* W<sub>3</sub>MoTe<sub>8</sub> (tungsten molybdenum telluride) [Pmm2]: GGA-PBE (remark: doubtful: it includes the strain energy of another functional's geometry) formation energy from the elements -0.05 eV/atom
* V<sub>2</sub>W<sub>3</sub> intermetallic [C2/m], +3.6% [001] uniaxial strain, lateral dimensions fixed: PET-MAD-S 1.6 (machine-learned potential) strain energy 20.00 meV atom⁻¹, stress along the uniaxial loading direction (positive for tension) 11.50 GPa
* ZrWAg<sub>2</sub>S<sub>4</sub> (zirconium tungsten silver sulfide) [P3m1], under 1.5 GPa: HSE06 calculated VBM–CBM gap 0.00 eV
* Ti2PtPdSi4 [Pm], -2% uniaxial strain along [010]: r²SCAN DOS within ~0.2 eV of E<sub>F</sub> 0.376 states/eV per atom, strain energy 1.324 meV atom⁻¹, stress along the uniaxial loading direction (positive for tension) -1.341 GPa
* L12 NaPb<sub>3</sub>: MACE-MPA-0 (machine-learned potential) arithmetic mean of the Voigt and Reuss shear moduli 12.13 GPa, Hill-averaged Young's modulus 32.46 GPa, elastic stiffness c11 46.21 GPa, elastic stiffness c12 27.04 GPa, elastic stiffness c44 14.19 GPa, VRH Poisson's ratio 0.338
* germanium selenide, two-dimensional (2D) nanosheet, in-plane strain: -1.5%, biaxial: HSE06 electron affinity 3.13 eV
* Sr<sub>2</sub>HfTiO<sub>6</sub> (strontium hafnium titanium oxide) [Amm2], -3% isotropic strain within the (100) plane: r²SCAN strain energy 24.09 meV atom⁻¹, average in-plane stress (σ<sub>xx</sub> + σ<sub>yy</sub>)/2 (tensile > 0) -10.71 GPa
* WTi<sub>2</sub>VO<sub>8</sub> (tungsten titanium vanadium oxide) [C2/m], +0.5% isotropic strain within the (010) plane: GGA-PBE V/N 11.0 Å^3/atom